Computed values

## aqueous reaction H10F2N4Si4 (SMILES F[Si]1(F)N[SiH2]N[SiH2]N[SiH2]N1) + H3PO4 → SiF2(OP(O)(OH)2)(NHSiH2NHSiH2NHSiH2NH2), un-ionized molecules at 1 M in pure water, without explicit solvation
PBE0-D3(BJ)/SMD//B3LYP-D4 results
remark: checked against only a few measurements
free energy of reaction ΔGr (T = 25 °C): -43.5 kJ/mol

## monoclinic zirconium(IV) oxide (P2_1/c), substitutional Pt impurity at the Zr site, charge -1, spin 1/2, about C1 symmetry, nucleus: O with 1 Pt at 2.15 Å and 3 Zr at 2.16 to 2.39 Å, 2.15 Å from the atom with the most spin
DFT-HSE06 results
remark: this charge is never the stable one
¹⁷O principal hyperfine coupling constant (smallest in magnitude): -8.17 MHz
principal component of A(¹⁷O) with the second-largest magnitude: -8.30 MHz
oxygen-17 hyperfine interaction tensor eigenvalue farthest from zero: -14.6 MHz
core-polarization contribution to the ¹⁷O isotropic hyperfine coupling constant: 1.10 MHz

## Re_2 on single-layer WS2, lowest-energy isomer identified, without surface reaction
rev-vdW-DF2 results
remark: the same calculation in r2SCAN+rVV10 missed its lab check; the intact adatom is only metastable; rests on an intact structure that is metastable against reacting with the surface
binding energy per atom relative to isolated adatoms (positive = bound): 1.80 eV
E_detach (one atom to an isolated adatom): 3.60 eV

## Ta3N5 in non-crystalline form, reaction Ta-N + HCl → Ta-Cl + H-N of one molecule with one Ta-N bond, one bond chosen for a low-lying TS, d(Ta–N) = 1.89 Å, ∠Ta–N–Ta = 93° and 172° from this bond, 5 N on the attacked Ta, 3 Ta on the leaving N
PBE0-D3(BJ) on r²SCAN+rVV10 geometries results
remark: a learned potential made the glass; the molecule splits at another bond first; the attacked bond doesn't fully break
calculated zone-centre energy gap of the cell at the product geometry: 3.04 eV

## amorphous Ga-Zn oxide (Ga:Zn = 1:1), Ga atom (with a share of the trapped electrons; neighbours O at 1.87, 1.89 and 2.07 Å; nearest metal Ga at 2.54 Å; 4.54 Å from the defect) at interstitial H (charge -1; as a hydroxyl; nearest metals Ga at 2.4 Å, Ga at 2.6 Å, Zn at 2.7 Å, Ga at 2.8 Å and Ga at 2.8 Å)
LAK on r²SCAN geometries results
remark: such values missed their lab check; a learned potential made the glass; metals trap two of the electrons
C_Q (e²qQ/h) of ⁷¹Ga: 27.1 MHz
η (EFG): 0.78

## ferroelectric orthorhombic hafnium(IV) oxide, defect pair of a substitutional Sc impurity at the Hf site and a substitutional N impurity at the O site, charge +3, at a 3-fold site of O, C1 symmetry, local vibrational mode: the 2nd highest of 2, an asymmetric O-N-O stretch
DFT-r2SCAN results
remark: its lab check passed, but had no case like this
Δω_harm (¹⁴N → ¹⁵N at the defect N): -17.5 1/cm

## bond-switch-generated a-SiO2 of normal density, reaction Si-O + H2 → Si-H + H-O of one molecule with one Si-O bond, attack on Si bonded to 4 O, cleaving one typical 1.6 Å bond to O that bridges 2 Si at 147°
r²SCAN+rVV10 results
remark: this method missed its lab check on reaction energies; the glass is a bond-switching model
energy change on reaction, starting from the free gas and the gas-free glass (negative when favoured): 1.50 eV

## HfO2:Y (Pca2₁, 12.5% cation-site substitution, 3.12% of O sites vacant for charge balance), (001) film, biaxial strain ε = -2%, one quasi-random cation arrangement in a Hf28Y4O62 cell
DFT-PBEsol results
remark: not checked against measurements
unit-cell edge length a: 5.134 Å
lattice constant b: 4.954 Å
c-axis lattice parameter: 5.175 Å